First-principles data

RPBE//r2SCAN+rVV10 run on (110) face of germanium capped with chlorine atoms, reaction Si2H6(g) + Cl* → SiH3* + SiH3Cl(g) (exchange with a surface group; the two bonds swap partners) at a surface Ge atom, slab model with a 1.36 nm² lateral cell (remark: not checked against measurements; includes the strain of a crowded layer) finished: ΔE_ads before reaction (negative if bound) = 0.12 eV, energy of the separated products relative to the separated reactants = -0.62 eV
r²SCAN run on Mo (Im-3m), cleavage through a sheet of W on Mo sites in the (100) plane, 2.52 W per nm² or 1 per 4 primitive cells of the plane, neutral cell, cut between atomic planes 1.58 Å apart (remark: r2SCAN probably overstates the clean faces' magnetism) finished: largest magnetic moment on any atom after rigid separation by 2.2 Å = 0.65 μ_B, max. atomic magnetic moment (rigid cleavage, fully separated) = 0.81 μ_B
r²SCAN run on indium zinc oxide (amorphous, 1 In per 2 Zn), O atom (bonded to 3 In and 1 Zn at 1.97 to 2.63 Å), pristine, quenched model 3 (remark: such values missed their lab check; a learned potential made the glass) finished: C_Q (e²qQ/h) of ¹⁷O = -2.25 MHz, quadrupolar asymmetry parameter ηQ = 0.37
rev-vdW-DF2 run on transition state of oxygen in-diffusion at the Al–Ir-terminated IrAl(110) surface, Γ_O = 5.9 nm⁻² (3 atoms per cell), only the most weakly bound adatom displaced, between the most stable site 0–2.15 Å deep and the most stable site 2.15–4.3 Å deep (remark: the saddle leads to a state with another adatom moved) finished: z(O) − z(top atoms of clean surface) = -2.30 Å, shortest O–Al distance = 1.77 Å, shortest O–Ir distance = 2.00 Å, distance from O to its nearest O neighbor in the adlayer = 3.12 Å, q_Bader(O) = -1.34 e
rev-vdW-DF2//r2SCAN+rVV10 run on NH2/NH-terminated β-Si3N4(0001) (6.0 NH2/nm², 6.0 NH/nm²), etch step (*N)2(*NH)SiH + H2O(g) → (*N)2SiH(OH)···*NH2 (H2O adding across the Si-N back bond (to *NH)), simulation box with 1.50 nm² in-plane area (remark: r2SCAN+rVV10 missed its lab check on barriers) finished: barrier height ΔE‡ above the adsorbed pre-reaction complex = 1.64 eV
transition-state theory on r2SCAN+rVV10 run on hydroxylated hexagonal La2O3(0001), with 10.0 OH per nm², reaction O-H* + O-AlMeCl* → (O)2AlCl* + CH4 (later ligand exchange; following O-H* + AlMe2Cl → O-AlMeCl* + CH4; the grafted Al is bonded to one O and one OH of the surface), 1.20 nm² cell (remark: this method missed its lab check on barriers) finished: log10 of the rate coefficient for crossing the barrier, in s⁻¹, at 100 °C = -10.8, log10 of the rate coefficient for crossing the barrier, in s⁻¹, at 200 °C = -5.8, log10 of the rate coefficient for crossing the barrier, in s⁻¹, at 300 °C = -2.5, log10 of the rate coefficient for crossing the barrier, in s⁻¹, at 400 °C = -0.2
HSE06 run on wurtzite GaN (P63mc), As on N's site next to Fe on Ga's site, charge +1, spin 2, about C3v symmetry, nucleus: Ga with 4 N at 1.94 to 1.95 Å, 3.25 Å from the atom with the most spin, mean of 6 alike (remark: may be spin-contaminated; the isotropic part lacks core polarization) finished: smallest-magnitude principal value of the ⁶⁹Ga hyperfine tensor = 8.44 MHz, ⁶⁹Ga principal hyperfine coupling constant (second largest in magnitude) = 9.19 MHz, principal value of A(⁶⁹Ga) with the greatest magnitude = 13.2 MHz
HSE06 on r2SCAN geometries run on In-Ga-Zn oxide (amorphous, 3:1:1 metal atomic ratio), In atom (bonded to 5 O; 3.69 Å from the defect) at an O vacancy holding one H (charge -1; as H on metal; the missing O was bonded to 2 In and 2 Zn; nearest metals Zn at 1.9 Å, In at 2.2 Å, In at 2.3 Å, Zn at 2.3 Å and Zn at 3.0 Å) (remark: such values missed their lab check, which had only other elements; a learned potential made the glass; it may ionize in a larger cell; metals trap two of the electrons, and in HSE06 such forms are almost never as stable as charge +1) finished: ¹¹⁵In quadrupolar coupling constant C_Q = 157 MHz